First-principles data

| Formula | Symmetry | Case | Theory | Remark | Result |
|---|---|---|---|---|---|
| orthorhombic Co2 Cu1 O5 Zn2 | Amm2 | - | DFT (PBEsol) | - | magnetic moment 0.38 μ_B/atom |
| rhombohedral Rb1 S1 Sc1 Se1 | R3m | - | HSE06 hybrid DFT | - | ρ$_{calc}$ 3.868 g/cm^3; mean nearest-neighbour (NN) spacing 2.826 Å; length of lattice vector a 3.933 Å; unit-cell edge length c 23.21 Å; average distance from the Rb site to its 6 nearest neighbors 3.334 Å |
| trigonal S5 Sn3 Te1 | P31m | - | r2SCAN+D3(BJ) | doubtful | hole conductivity effective mass (directional harmonic mean) 5.213 m0 |
| orthorhombic Au2 Bi1 Cs4 P1 | Amm2 | same cell size and shape as Cs$_4$Ag$_2$PBi | HSE06 hybrid DFT | - | computed band gap 1.54 eV |
| Sc5Bi4Se | I4/mmm | - | BEEF-vdW | - | density of states within about 0.2 eV of the Fermi energy 0.332 states/eV per atom |
| cubic Ba4 Ni1 | Pm$\bar{3}$m | - | MACE-MPA-0 (machine-learned potential) | without LO-TO splitting | highest phonon wavenumber at q = 0 (without LO–TO splitting) 97 cm-1 |
| tetragonal Cd1 Cs2 Ge1 Te4 | I$\bar{4}$2m | - | DFT (PBEsol) | - | effective mass of electrons 0.37 m0 |
| Hg2GeSiP4 | I-4 | - | SCAN+rVV10 | - | volume 21.3 Å3/atom |
| hexagonal Cr1 O1 | P$\bar{6}$2m | - | r2SCAN meta-GGA | not the ground state | magnetic moment 1.81 μ_B/atom |
| TiAuAl | P63/mmc | +0.75% biaxial strain in the (10-10) plane | MS-PBEl | - | volume 16.4 Å3/atom |
| rhombohedral Ga2 I6 Sn1 | R3 | - | SevenNet-0+D3(BJ) (machine-learned potential) | - | K$_0$ 14 GPa |
| orthorhombic Mn4 Mo1 Ti3 | Fmmm | - | DFT (PBEsol) | - | volume 12.7 Å3/atom |